Calculated properties

compound	symmetry	case	functional	remark	result
Sc4BiSe3	Pmmm	[010] axis strained by +2.4%, remaining dimensions unchanged	LAK	-	density of states within about 0.2 eV of the Fermi level 0.574 states/eV per atom
HfVSe3Te	Pm	(001)-layered antiferromagnetic order	HSEsol	-	magnetic moment 0.02 μB per atom
Mg3HfCo8	P3m1	-	PBEsol	-	magnetic moment 0.72 μB per atom
CdHfSi2O7	C2	-	r2SCAN	-	calculated smallest direct gap 4.493 eV
GdAgOSe	P4/nmm	-	DD-r2SCANH	-	calculated band gap 2.22 eV
Nb2TiWC4	P3m1	-	r2SCAN	-	formation energy -0.18 eV per atom
ScP	P6_3/mmc	-	PBEsol	without LO-TO splitting	highest zone-center phonon 342 cm⁻¹
In2AlP2As	Cm	-	HSE06	-	calculated smallest direct gap 1.734 eV; hole mass (harmonic mean over directions) 0.230 m_e